First-principles data

Compound  Space group  Case  Method  Remark  Result
bulk SiGe (F-43m) in which 3.7% of the germanium sites are occupied by aluminum (impurity density 8.7×10²⁰ cm⁻³)  -  periodically doped ordered alloy, neutral impurities, r2SCAN cell parameters from before doping  r²SCAN  not checked against measurements  average relative change in lattice parameter for an unconstrained cell 0.104 %; dopant-induced linear strain normalized to dopant density 1.20 Å3; calculated change in Eg due only to the lattice strain from the dopants 0.005 eV
α-Al2O3  R-3c  Nb on Al's site  r²SCAN  -  Bader charge on Nb for defect charge state q = +2 2.92 e; Bader charge on Nb for defect charge state q = +1 2.50 e; Bader charge on Nb for defect charge state q = 0 2.02 e; Bader charge on Nb for defect charge state q = -1 1.48 e
amorphous Ga-Zn-O with Ga:Zn = 1:2  -  O atom (bonded to 2 Ga and 2 Zn; to 1 Ga and 2 Zn without the defect; 2.44 Å from the defect) at interstitial H (charge -1; as H on metal; nearest metals Ga at 1.6 Å, Zn at 1.8 Å, Zn at 2.8 Å, Ga at 2.9 Å and Ga at 2.9 Å)  HSE06 on r²SCAN geometries  such values missed their lab check; a learned potential made the glass; usually not the lowest form at this charge  ¹⁷O quadrupole coupling constant (C_Q) 3.34 MHz
interstitial H near the interface of amorphous HfO2 on amorphous InGaZn4O7  -  5.8 Å into the amorphous HfO2 from interface 2, bonded to 1 O at charge +1, bonded to 2 Hf at charge -1  HISS  one site in one model; shallow levels aren't counted; its depth differs with its charge  equilibrium charge state over the entire bandgap of amorphous InGaZn4O7 1 e
the aqueous oxidation of the Ge-H bond of Ge(SiH3)3-H (a cluster model of SiGe) by HO2⁻  -  3 further explicit waters, etchant at 1 mol/L, one-step oxidation  ωB97M-V/SMD//B3LYP-D4  this method missed its lab check; probably too high, as this functional overestimates saddles with a long O-O bond; ωB97M-V's barriers for Ge and SiGe are far above those from measured etch rates  Δ‡G at 25 °C (greatest increase from the reactants or any preceding local minimum) 126.4 kJ mol⁻¹; log10 of the pseudo-first-order Eyring rate constant per bond in s⁻¹ at 25 °C and 1 mol/L etchant -9.4; log10 k_Eyring (second order, per bond, k in L mol⁻¹ s⁻¹, dilute limit, 25 °C) -9.4
monoclinic Ga2O3  -  complex formed by substitutional carbon on the oxygen site and substitutional carbon on the oxygen site, charge -2, at a 3-fold site of O, Ci but nearly C2h symmetry, local vibrational mode: the 3rd highest of 3, shared by the defect's C and C  PBEsol at r²SCAN's lattice  its lab check passed, but had no case like this; may lie within the host's longitudinal optical band  ω_harm 805 cm-1
β-Ga2O3 (C2/m) with Ce on 4.17% of the Ga sites (1.6×10²¹ cm⁻³)  -  periodic array of neutral dopants, site beside 6 O, at the undoped r2SCAN lattice, site symmetry m, no spin-orbit coupling  HSE06 on r²SCAN geometries  not checked against measurements  Ce contribution to the conduction band minimum 0.8 %; difference in conduction band edge energy between spin channels (minority minus majority) 0.000 eV
GaN (10-10) surface, NH2:Ga = 1:1 and H:N = 1:1 in the top layer, NH2 on Ga and H on N  -  reaction N-GaMe2* + H → N-GaMe(CH2)* + H2 (hydrogen abstraction by a radical; following N-H* + GaMe3 → N-GaMe2* + CH4; the grafted Ga is bonded to one N and one NH2 of the surface), 0.99 nm² supercell  r²SCAN+rVV10  -  difference in zero-point energy between the transition state and the adsorbed state -0.12 eV; ΔE_ZPE of the TS with respect to the separated reactants -0.05 eV; ZPE shift of the initial-state adsorption energy (before reaction) 0.07 eV; ΔZPE of reaction (separated reactants → separated products) -0.09 eV
Langmuir–Hinshelwood step N(CH3)2* + HCOOH* → HN(CH3)2* + HCOO* on Mo(111)  -  -  optB88-vdW//rev-vdW-DF2  the same calculation in rev-vdW-DF2 missed its lab check  barrier height from the separately adsorbed reactants 0.32 eV
bare a-HfO2 slab  -  reaction Hf(tfac)* + Htfac(g) → Hf(tfac)2* + H* (on O) (tfac = trifluoroacetylacetonate) at a top Hf atom (originally bonded to 5 O), 1.19 nm² supercell  rev-vdW-DF2//r²SCAN+rVV10  not checked against measurements; a state may be metastable; crowded by its periodic images; one patch of a glass that a learned potential made  reaction energy of ligand uptake -1.39 eV
beta-N4Si3  No. 176  substitutional scandium on the silicon site, charge-state-specific ground-state geometry  DD-r²SCAN  not checked against measurements  ΔV_rel (q = -1, EF = EV) 12.0 Å3; relaxation volume in charge state -1 with the Fermi level at the conduction band minimum 9.7 Å3; sensitivity of the defect formation energy to biaxial tensile strain in the (001) plane, charge state -1, electron chemical potential at the VBM -254 meV/%; lowest slope of formation energy vs. tensile strain among defect orientations, uniaxial stress along [100], charge -1, Fermi level at the valence band maximum -127 meV/%; formation energy change per unit tensile strain under [100] uniaxial stress, highest value over orientations, q = -1, EF at the valence band maximum -34 meV/%
SiH4 adsorbed on the silicon-terminated (112) face of tetragonal MoSi2 already covered with 12.1 oxygen atoms per square nanometer  -  supercell area of 1.24 nm²  RPBE//rev-vdW-DF2  the same calculation in rev-vdW-DF2 missed its lab check on clean surfaces; the surface itself rearranges; the layer has a lower arrangement that the search missed; may include a further rebuilding of the surface; it binds differently on the clean surface  adsorption energy difference from the bare surface (positive if weaker) -0.08 eV
Ge-doped polar orthorhombic (Pca2_1) ZrO2 with Ge on 3.12% of the cation sites and uncompensated vacancies on 1.56% of the O sites  -  no applied stress, Zr31GeO63 quasirandom supercell (one configuration), homogeneous reversal via polar-spacer layer interchange  GGA-PBEsol  not checked against measurements  energy barrier for polarization reversal 43.7 meV per formula unit; end-point energy difference of the switching path (final minus initial) at fixed dopant arrangement 18.4 meV per formula unit; switched charge density along c divided by two (Ps) 49.6 μC/cm²
glassy LaAlO3  -  reaction La-O + H2O → La-OH + H-O of one molecule with one La-O bond, at a representative 2.5 Å La–O bond, with the attacked La coordinated by 8 O, and the leaving O by 1 Al and 3 La at 92°, 98° and 104° to that bond  transition-state theory on r²SCAN+rVV10  not checked against measurements; a learned potential made the glass; other bonds change too; may be several orders of magnitude too high; the search is unsure in glasses with a metal; includes the molecule's move from another atom, where it may react more easily; rough, as the saddle's unstable mode wasn't resolved; the attacked bond doesn't fully break; a higher saddle may lie on the way; no tunnelling or back reaction  log10 of the rate constant in s⁻¹ from the pre-reaction complex at 25 °C -2.2
reaction AlCpI2* → AlCpI* + I* on Al/Co-terminated CoAl(110)  -  -  harmonic transition-state theory on rev-vdW-DF2  this method missed its lab check on barriers; close to its periodic image, so may depend on the cell's size; the barrier may be far too high, as the path may not begin at the reactant's lowest pose; no saddle was found on the path  log10 of the reverse rate coefficient in s⁻¹ per surface site at 300 °C, for unit coverages of the reacting species 9.0; log₁₀ of the surface reaction probability per collision from the gas phase at 300 °C 0.0
fully OH-capped Si(111) (1:1 ratio of OH to top-layer Si)  -  etch step (*Si)3Si(OH) + HBr(g) → (*Si)3SiBr + H2O(g) (HBr replacing OH), cell area 1.15 nm²  HSE06-D3(BJ)//r²SCAN+rVV10 with a ωB97M-V cluster correction  r2SCAN+rVV10 missed its lab check on barriers; a higher saddle may lie on the way; the saddle covers only a later part of the step  forward barrier from the starting geometry of the path 0.54 eV; ΔETS vs. isolated reactants 0.00 eV